Calculated properties

Task: estimate the optB88-vdW result for AuGeSiP3 (space group #8).
Answer: N(E) within ~0.2 eV of E_F 0.128 states/eV per atom

Task: estimate the rev-vdW-DF2 result for AgLaYAl (space group F-43m) (on the lattice of MgLaYAl).
Answer: N(E) within ~0.2 eV of E_F 1.002 states/eV per atom and average v_F 2.059 10⁵ m/s